DFT results

1. hydroxylated monoclinic HfO₂ (1̄11) facet with 2.3 terminal OH and 2.3 μ-OH groups per nm², surface Hf atom (bonded to 6 O, and to O of the adsorbate; 1.8 Å below the adsorbate-free surface's top heavy atom; one of 3 alike) beside intact adsorbed Ti(OMe)4, coverage 0.76 per nm²: r2SCAN+rVV10 (remark: a bond of the surface opens) minimum bond distance r_min(Hf–O) 2.04 Å, maximum bond distance r_max(Hf–O) 2.29 Å, surface–adsorbate Hf–O bond length 2.27 Å